{"compound": "(10-10)-oriented LaCl3 surface", "system": "reaction La* + 3 Cl* + 2 CF3COOH(g) → La vacancy + LaCl(CF3COO)2(g) + 2 HCl(g) at a top La atom (originally bonded to 8 Cl), surface area of 1.96 nm² per cell", "method": "r2SCAN+rVV10", "remark": "this method missed its lab check on which materials etch", "overall reaction energy per removed atom [eV]": 4.50}
{"compound": "Al(N(CH3)2)2(EtCp) adsorbed on Al-terminated Ni2Al3(10-11)", "method": "rev-vdW-DF2", "remark": "an adsorbate's ring lies on the surface, and has nearly left its metal", "largest C-N bond length inside the adsorbate [Å]": 1.49}
{"compound": "C–SiI2 bond scission in cyclo[CH(SiI2)CHCHCHCH]* giving (Cp)* + SiI2* on Ni/Si-terminated NiSi(010) (lattice axes b < a < c)", "method": "optB88-vdW//rev-vdW-DF2", "remark": "not checked against measurements; a bond is so stretched that an adsorbate may be little more than its pieces", "ΔE_r (each adsorbed species calculated separately) [eV]": -0.22}
{"compound": "the reaction Pt(CH3)(Cp)* → Pt(CH3)* + (Cp)* on Pt(111)", "method": "r2SCAN+rVV10//rev-vdW-DF2", "remark": "this method puts whole depositions too far uphill; an adsorbate's ring lies on the surface, and has nearly left its metal", "ΔE_r (each adsorbed species calculated separately) [eV]": -0.23}
{"compound": "α-Al2O3", "system": "Cu incorporated on the Al sublattice, total magnetic moment 1 μB for q = -1 and 0 μB for q = -2", "method": "DFT-HSE06", "E(-/2-) - E_VBM [eV]": 5.10, "E_CBM - E(-/2-) [eV]": 3.01}
{"compound": "substitutional Ga on the Si site near the interface of SiO2 on the polar faces of GaN", "system": "amorphous SiO2 on GaN(0001) (Ga face), interface no. 1, 2.5 Å from the interface into the SiO2, site with 4 O nearest neighbours", "method": "HISS", "remark": "one site in one model; shallow levels aren't counted", "stable charge from the valence band maximum to the conduction band minimum of GaN [e]": -1}
{"compound": "gas-phase ion-pair formation e⁻ + Ta(NtBu)F → Ta(NtBu)⁺ + F⁻ + e⁻", "method": "CCSD(T)//ωB97X-D3(BJ)", "remark": "not checked against measurements; a ground state's spin is unsure", "reaction threshold energy from thermochemistry at 0 K [eV]": 9.71}
{"compound": "clean Ir(111) surface", "system": "C atom (in C7H9Ru; bonded to 3 C and Ru) of the adsorbed product of the step Ru(EtCp)2 → Ru(EtCp)* + EtCp*, θ = 0.98 nm⁻²", "method": "r2SCAN ΔSCF on r2SCAN+rVV10 geometries", "remark": "its lab check passed, but had no case like this; the product may have lower forms", "C 1s core-level binding energy relative to E_F (calibrated against one experimental peak) [eV]": 284.47}
{"compound": "gas-phase dissociative electron attachment e⁻ + Fe(iPr-amd)2 → Fe(iPr-amd) + iPr-amd⁻", "system": "iPr-amd: N,N'-diisopropylacetamidinato", "method": "PBE0-D3(BJ)//ωB97X-D3(BJ)", "remark": "not checked against measurements; a ground state's spin is unsure", "reaction threshold energy from thermochemistry at 0 K [eV]": 2.43}
{"compound": "wurtzite ZnO", "space_group": "P63mc", "system": "As on O's site, net spin 1 μB at charge +2 and 2 μB at charge +1, in a metastable form at charge +2", "method": "DFT-r2SCAN", "remark": "one charge is never the lowest (negative U); one charge would lose its carrier to a band", "mass-weighted displacement ΔQ between charge states +2 and +1 [amu^½ Å]": 2.19, "max. atomic displacement, +2/+1 [Å]": 0.13}
{"compound": "a-InGaZnO (In:Ga:Zn = 2:1:2)", "system": "Zn atom (neighbours O at 1.90, 1.96 and 1.97 Å; H at 1.70 Å; nearest metal Zn at 2.66 Å; 1.7 Å from the defect) at an O vacancy with one H 2.3 Å away (charge -1; as H on metal; the missing O was bonded to 2 In and 1 Zn; the metals nearest to the vacant site are In at 1.6 Å, In at 1.8 Å, Zn at 2.3 Å, Zn at 2.8 Å and Zn at 3.3 Å)", "method": "HSE06 ΔSCF on r2SCAN geometries", "remark": "not checked against measurements; a learned potential made the glass; metals trap two of the electrons, and in HSE06 such forms are almost never as stable as charge +1; without the cell's charged background, about 0.2 eV higher per unit of positive charge", "Zn 2p binding energy relative to the average for zinc in the defect-free film [eV]": -0.03}
{"compound": "freestanding monolayer h-BN", "system": "one impact of a neutral 5 eV Cl atom, incident along the normal, on a line that passes 0.71 Å from B at the top and 0.73 Å from N at the top, slab at 0 K, at the moment of the greatest force on the projectile", "method": "RPBE on r2SCAN geometries", "remark": "not checked against measurements; one trajectory, not a mean", "potential energy relative to the slab at rest and the projectile at infinity [eV]": 3.07}
{"compound": "bare 4H-SiC(11-20)", "system": "C atom (bonded to 3 H and Si; one of 3 alike) of intact adsorbed SiMe3Cl, coverage 0.93 per nm²", "method": "PBEsol ΔSCF on r2SCAN+rVV10 geometries", "remark": "its lab check passed, but had no case like this; at best metastable, as a reacted form is lower", "C 1s binding energy (referenced to the vacuum level of the adsorbate-free surface, calibrated to one measured line) [eV]": 290.16, "C 1s CLS relative to the substrate component [eV]": 2.06}
{"compound": "a-InGaZnO (In:Ga:Zn = 1:1:2)", "system": "O atom (bonded to 2 In and 2 Zn; 3.87 Å from the defect) at interstitial H (charge +1; as a hydroxyl; nearest metals Zn at 2.4 Å, Zn at 2.6 Å, Zn at 2.8 Å, Ga at 2.9 Å and In at 3.0 Å)", "method": "DFT-r2SCAN", "remark": "not checked against measurements; a learned potential made the glass; includes a lasting rearrangement of the glass; without the cell's charged background, about 0.2 eV higher per unit of positive charge; with the core hole its sign may differ", "initial-state O 1s core-level binding energy shift relative to the O average in the defect-free film [eV]": -0.30, "initial-state O 1s core-level shift (CLS) from the same atom's binding energy in the pristine structure [eV]": 0.35}
{"compound": "clean Si(001)-2×1, with its top two layers of Ge", "system": "band of the bend of GeH bonded to three Ge (2 modes per cell) at the reacting site after the step AsH3(g) → AsH2* + H* (at the two atoms of one dimer (bare Ge and bare Ge)), in-plane cell area of 2.4 nm²", "method": "rev-vdW-DF2", "remark": "the product may have lower forms", "intensity-weighted band center in the harmonic approximation [cm⁻¹]": 528}
{"compound": "amorphous In-Ga mixed oxide with a molar In-to-Ga ratio of 1:5", "system": "O atom (bonded to 1 In and 2 Ga at 1.81 to 2.11 Å), non-defective cell, melt-quench realization 3", "method": "HSE06 on r2SCAN geometries", "remark": "such values missed their lab check; a learned potential made the glass", "¹⁷O C_Q [MHz]": 5.23}